Simulation summary

WO3 (Pm-3m) | DFT (PBE) (remark: without LO-TO splitting) | highest zone-center phonon frequency: 553 cm⁻¹
ZnHgSeTe (R3m, no. 160) | DFT (LDA) (remark: without LO-TO splitting) | highest zone-center phonon frequency: 217 cm⁻¹
fluorite-type CoSi2 (Fm-3m, no. 225), (001) in-plane biaxial strain of +1.5% | DFT (PBEsol) (remark: without LO-TO splitting) | highest zone-center phonon frequency: 358 cm⁻¹
GeSi5C5Sn (R3, no. 146) | DFT (PBE) (remark: without LO-TO splitting) | highest zone-center phonon frequency: 772 cm⁻¹
PbO, sheet, +2% uniaxial strain along a shortest lattice vector | SevenNet-0+D3(BJ) (machine-learned potential) (remark: without LO-TO splitting) | highest zone-center phonon frequency: 458 cm⁻¹
anti-CdCl2-type Cs2O, (0001) in-plane biaxial strain of -1.5% | PET-MAD-S 1.6 (machine-learned potential) (remark: doubtful: it relaxed to a cell whose proportions differ from the given one's by over 8%; without LO-TO splitting) | highest zone-center phonon frequency: 275 cm⁻¹
L12 Pd3Ti, cell parameters taken from TiZn3 | MACE-MPA-0 (machine-learned potential) (remark: without LO-TO splitting) | highest zone-center phonon frequency: 214 cm⁻¹
AlCo2Ti (P4/mmm, no. 123), uniaxial [001] strain of -1.6% | DFT (LDA) (remark: without LO-TO splitting) | highest zone-center phonon frequency: 429 cm⁻¹
Zn2CuMgO4 (P3m1, no. 156) | SevenNet-l3i5 (machine-learned potential) (remark: without LO-TO splitting) | highest zone-center phonon frequency: 528 cm⁻¹
WC-type MoN | MACE-MPA-0 (machine-learned potential) (remark: without LO-TO splitting) | highest zone-center phonon frequency: 520 cm⁻¹
Ni2LuSi2 (I4/mmm, no. 139), (001) in-plane biaxial strain of -3% | PET-MAD-S 1.6 (machine-learned potential) (remark: without LO-TO splitting) | highest zone-center phonon frequency: 403 cm⁻¹
GaTe, 2D slab | PBEsol+D3(BJ) (remark: without LO-TO splitting) | highest zone-center phonon frequency: 302 cm⁻¹